Within HSE06 on r²SCAN+rVV10 geometries, monoclinic P21/c Hf0.5Zr0.5O2 doped with 6.25% Ti on the cation sites (on a (111) polar-phase template at -2% epitaxial strain, in its own energetically favored orientation, one Hf15Zr15Ti2O64 quasirandom configuration) (remark: not checked against measurements; the monoclinic phase is strongly distorted) is found to have a HOMO energy relative to the polar Pca2_1 film, anion-aligned of -0.16 eV and a conduction band minimum relative to that of the polar Pca21 film (aligned at the anions) of 0.13 eV.

Within HSE06 on r²SCAN+rVV10 geometries, the nonpolar orthorhombic Pbcn polymorph of HfO2 (pinned to the (101) surface mesh of the polar phase at +1% biaxial strain, own lowest-energy film orientation) (remark: not checked against measurements) is found to have a HOMO energy relative to the polar Pca2_1 film, anion-aligned of -0.24 eV and a conduction band minimum relative to that of the polar Pca21 film (aligned at the anions) of 0.07 eV.

Ba-doped monoclinic HfO2 (P21/c) with Ba on 3.12% of cation sites and charge-compensating vacancies on 1.56% of O sites (on a (001) polar-phase template at +2% epitaxial strain, in its own energetically favored orientation, one Hf31BaO63 quasirandom configuration) was studied in HSE06 on r²SCAN+rVV10 geometries (remark: not checked against measurements), where its HOMO energy relative to the polar Pca2_1 film, anion-aligned equals 0.02 eV and its conduction band minimum relative to that of the polar Pca21 film (aligned at the anions) equals 0.29 eV.